Calculated properties

Experiment gives Mn2P (hexagonal, P-62m) an ordered moment of 0.02 μB (for Mn, 4.2 K, Mn I site).
Q: What does optB88-vdW+SOC give for Mn2P (dimanganese phosphide) (No. 129) (remark: not the ground state)?
A: The DOS within ~0.2 eV of E_F is 0.851 states/eV per atom, the highest spin magnetic moment among all atomic sites is 2.757 Bohr magnetons and the magnitude of the largest atomic orbital magnetic moment is 0.027 Bohr magnetons.

Task: estimate the DFT-PBEsol result for Nb2Ru (No. 164) (pressure: 8 GPa).
Answer: DOS within ~0.2 eV of E_F 0.481 states/eV per atom

Task: estimate the r²SCAN+SOC result for HfNiP (No. 187) ((0001) biaxial strain, ε_∥ = +2.4%, ε_⊥ = 0).
Answer: DOS within ~0.2 eV of E_F 0.543 states/eV per atom, average v_F 4.181 10⁵ m/s, strain energy per atom 25.52 meV atom⁻¹ and ⟨σ_∥⟩ (tension positive) 11.19 GPa

Q: What does DFT-HSE06 give for theta-Al2Cu (No. 140)?
A: The DOS within ~0.2 eV of E_F is 0.280 states/eV per atom.

Task: estimate the DFT-PBEsol result for MgPd5 (No. 65) (biaxially strained by +1.2% in the (001) plane).
Answer: DOS within ~0.2 eV of E_F 1.052 states/eV per atom, strain energy per atom 2.038 meV atom⁻¹ and ⟨σ_∥⟩ (tension positive) 1.693 GPa

Q: What does LDA+U give for SrLuO4 (Cm) (remark: doubtful: a missing or small moment may come from starting with too little spin, or none)?
A: The DOS within ~0.2 eV of E_F is 0.999 states/eV per atom.

Task: estimate the DFT (LDA) result for BaPtZnIn (R3m) (+0.75% uniaxial strain along [0001]).
Answer: DOS within ~0.2 eV of E_F 0.494 states/eV per atom, average v_F 4.815 10⁵ m/s, strain energy per atom 0.124 meV atom⁻¹ and applied uniaxial stress (σ > 0 for tension) 0.393 GPa

Task: estimate the DFT (LDA) result for PbZnSn2Sb4 (No. 82) (pressure: 4.5 GPa).
Answer: DOS within ~0.2 eV of E_F 0.512 states/eV per atom

Task: estimate the vdW-DF3-opt2 result for TaNb3Se2 (No. 99) (biaxially strained by +3% in the (001) plane).
Answer: DOS within ~0.2 eV of E_F 0.552 states/eV per atom, strain energy per atom 33.02 meV atom⁻¹ and ⟨σ_∥⟩ (tension positive) 9.199 GPa

Q: What does GFN1-xTB (tight binding) give for TiMoS3Se (No. 156) (remark: doubtful: it relaxed to a cell whose proportions differ from the given one's by over 8%)?
A: The DOS within ~0.2 eV of E_F is 0.686 states/eV per atom.

Q: What does HSE12 give for InB3P4 (R3m) (at 10 GPa)?
A: The DOS within ~0.2 eV of E_F is 0.095 states/eV per atom.

Task: estimate the revTPSS result for V2MnFe (No. 225).
Answer: DOS within ~0.2 eV of E_F 1.041 states/eV per atom, average v_F 2.443 10⁵ m/s, spin polarisation near the Fermi level 49.98 % and highest spin magnetic moment among all atomic sites 0.599 Bohr magnetons

Q: What does PBEsol+D3(BJ) give for Ca2BiSb2 (Immm) (+1.2% biaxial strain in the (100) plane)?
A: The DOS within ~0.2 eV of E_F is 0.405 states/eV per atom, the strain energy per atom is 1.713 meV atom⁻¹ and the ⟨σ_∥⟩ (tension positive) is 0.769 GPa.

Task: estimate the vdW-DF3-opt2 result for MoZn3 (No. 123).
Answer: DOS within ~0.2 eV of E_F 0.471 states/eV per atom and average v_F 5.210 10⁵ m/s

Q: What does AM05 give for CoZnSn2O6 (No. 146)?
A: The DOS within ~0.2 eV of E_F is 0.661 states/eV per atom, the spin polarisation near the Fermi level is -98.90 % and the highest spin magnetic moment among all atomic sites is 2.560 Bohr magnetons.

Task: estimate the DFT-PBEsol result for CoCuAu8 (No. 65) (remark: not the ground state; doubtful).
Answer: DOS within ~0.2 eV of E_F 0.684 states/eV per atom

Q: What does AM05 give for MgCoB (No. 129)?
A: The DOS within ~0.2 eV of E_F is 0.213 states/eV per atom.

Task: estimate the DFT-r2SCAN result for BaZnGa2Mg (No. 119) (constrained to the BaZnGa2Al lattice).
Answer: DOS within ~0.2 eV of E_F 0.403 states/eV per atom, direction-averaged Drude plasma frequency 4.946 eV, intraband plasma energy for polarisation parallel to the basal plane 4.704 eV, Drude plasma energy ħω_p along the c axis 5.397 eV, orientation-averaged ρλ product 15.60 10⁻¹⁶ Ω m² and ρλ figure of merit for basal-plane transport 16.44 10⁻¹⁶ Ω m²

Q: What does HSE12s give for BaAlZn2 (Fm-3m) (remark: doubtful)?
A: The DOS within ~0.2 eV of E_F is 0.298 states/eV per atom.

Task: estimate the DFT-HSE06 result for NbIr4 (No. 87).
Answer: DOS within ~0.2 eV of E_F 0.567 states/eV per atom, arithmetic mean of the Voigt and Reuss shear moduli 199.3 GPa, VRH Young's modulus 502.1 GPa, stiffness matrix element C11 590.5 GPa, stiffness matrix element C12 203.0 GPa and stiffness matrix element C13 251.8 GPa

Q: What does DFT-r2SCAN give for beta-tungsten monoboride (No. 63) ([001] axis strained uniaxially by +1%)?
A: The DOS within ~0.2 eV of E_F is 0.365 states/eV per atom, the average v_F is 7.066 10⁵ m/s, the strain energy per atom is 1.307 meV atom⁻¹ and the applied uniaxial stress (σ > 0 for tension) is 4.229 GPa.

Q: What does DFT-r2SCAN give for YPt3P (No. 99) ((001) biaxial strain, ε_∥ = -3%, ε_⊥ = 0)?
A: The DOS within ~0.2 eV of E_F is 0.368 states/eV per atom, the strain energy per atom is 43.09 meV atom⁻¹ and the ⟨σ_∥⟩ (tension positive) is -14.38 GPa.

Task: estimate the DFT (LDA) result for TiNbAu (No. 129).
Answer: DOS within ~0.2 eV of E_F 0.925 states/eV per atom

Q: What does DFT-HSE06 give for Ta5Rh (No. 123)?
A: The DOS within ~0.2 eV of E_F is 0.637 states/eV per atom.

Task: estimate the DFT-PBEsol result for W5Ag (No. 65) (biaxially strained by +1% in the (001) plane).
Answer: DOS within ~0.2 eV of E_F 0.923 states/eV per atom, strain energy per atom 4.584 meV atom⁻¹ and ⟨σ_∥⟩ (tension positive) 4.325 GPa

Q: What does DFT-r2SCAN give for Al2PtPd (No. 123)?
A: The DOS within ~0.2 eV of E_F is 0.314 states/eV per atom and the average v_F is 9.795 10⁵ m/s.

Task: estimate the DFT-HSE06 result for ZrCo3B (No. 221) (remark: doubtful: the average over energy may be far from the value at the Fermi level itself, and can even change the other way).
Answer: DOS within ~0.2 eV of E_F 0.081 states/eV per atom

Q: What does r²SCAN+rVV10 give for LaIrPt (No. 74)?
A: The DOS within ~0.2 eV of E_F is 0.631 states/eV per atom.

Q: What does vdW-DF3-opt1 give for MgYAlSn2 (No. 156)?
A: The DOS within ~0.2 eV of E_F is 0.195 states/eV per atom.

Q: What does DFT-r2SCAN give for VW (Cmmm) (on the lattice of TaW)?
A: The DOS within ~0.2 eV of E_F is 1.161 states/eV per atom, the average v_F is 3.948 10⁵ m/s, the direction-averaged Drude plasma frequency is 6.133 eV and the orientation-averaged ρλ product is 6.638 10⁻¹⁶ Ω m².

Task: estimate the rSCAN result for W2IrRh (No. 65).
Answer: DOS within ~0.2 eV of E_F 0.458 states/eV per atom

Task: estimate the vdW-DF3-opt1 result for Ta2MoN3 (R32) (+2% uniaxial strain along [0001], other dimensions held).
Answer: DOS within ~0.2 eV of E_F 0.406 states/eV per atom, strain energy per atom 9.695 meV atom⁻¹ and applied uniaxial stress (σ > 0 for tension) 14.70 GPa